Task: estimate the transition-state theory on r²SCAN+rVV10 result for one NH3 molecule in organosilicate glass (SiCOH) with CH2 as a quarter of its bridges (modelled as Si32C16O48H32) (at one cell's bottleneck, centred 1.92 Å from the nearest atom of the undisturbed glass, closest contact H to H 1.93 Å) (remark: not checked against measurements; the glass is a bond-switching model; may hold only below about 10^4 Pa; a lower path may be missing; the top is approximate, as no saddle converged; uncertain by an order of magnitude or more; a real film may be far more permeable).
Answer: log10 permeability coefficient (mol m⁻¹ s⁻¹ Pa⁻¹) for that cell at 25 °C, dilute gas -28.5

Q: What does transition-state theory on r²SCAN on r²SCAN+rVV10 geometries give for one HCl molecule in amorphous SiO2 of low density (remark: not checked against measurements; the glass is a bond-switching model; uncertain by an order of magnitude or more; a real film may be far more permeable; in some cells the top is approximate, as no saddle converged)?
A: The log10 P (P in mol m⁻¹ s⁻¹ Pa⁻¹, dilute gas, 200 °C, median of 5 cells) is -17.2, the log10 P (P in mol m⁻¹ s⁻¹ Pa⁻¹, dilute gas, 400 °C, median of 5 cells) is -16.5 and the log10 P (P in mol m⁻¹ s⁻¹ Pa⁻¹, dilute gas, 900 °C, median of 5 cells) is -15.7.

Task: estimate the transition-state theory on PBE0-D3(BJ) on r²SCAN+rVV10 geometries result for one N2 molecule in porous organosilicate glass (SiCOH) with two methyl groups to three Si (modelled as Si27C18O45H54) (remark: not checked against measurements; the glass is a bond-switching model; may be far too high, as there is hardly a barrier; uncertain by an order of magnitude or more; a real film may be far more permeable; in some cells a lower path may be missing, or the top is approximate, as no saddle converged, or what the saddle joins is unconfirmed).
Answer: log10 P (P in mol m⁻¹ s⁻¹ Pa⁻¹, dilute gas, 25 °C, median of 5 cells) -11.2, log10 P (P in mol m⁻¹ s⁻¹ Pa⁻¹, dilute gas, 200 °C, median of 5 cells) -11.8 and log10 P (P in mol m⁻¹ s⁻¹ Pa⁻¹, dilute gas, 400 °C, median of 5 cells) -12.0